Calculated properties

the reaction SiH3Cl* → SiH2Cl* + H* on Si-terminated PtSi(011) (axes b < a < c) precovered with 17.7 Pt per nm² (1.58 nm² cell) was studied in harmonic transition-state theory on optB88-vdW//rev-vdW-DF2 (remark: the same calculation in rev-vdW-DF2 missed its lab check on clean surfaces' barriers; an adsorbed state may be short-lived; the path may rise further; only an estimate, as no saddle converged; further bonds break past the saddle), where its log10 of the backward rate constant in s⁻¹ (300 °C, per site at unit coverages) equals 2.8.
the reaction Rh(cyclo[CH2CH2CHCHCH2CHCHCH])(Cp)* → Rh(Cp)* + cyclo[CH2CH2CHCHCH2CHCHCH]* on Rh(100) was studied in harmonic transition-state theory on rev-vdW-DF2 (remark: this method missed its lab check on barriers; close to its periodic image, so may depend on the cell's size; DFT didn't follow the whole path; an earlier saddle may be higher), where its log10 of the backward rate constant in s⁻¹ (300 °C, per site at unit coverages) equals 3.1.